Computed values

## diamond-cubic Ge (Fd-3m), S on Ge's site, neutral
HSE06 results
remark: rough, as its electronic state depends on the k-points
interatomic separation r(S-Ge) for the 4 Ge atoms closest to S: 2.52 Å